Task: estimate the DFT-r2SCAN result for MgIn7 (Fm-3m).
Answer: calculated band gap 0.0 eV

Task: estimate the DFT-HSE06 result for Sm(NO3)3·6H2O (P-1) (remark: 4f levels left out).
Answer: calculated band gap 5.4 eV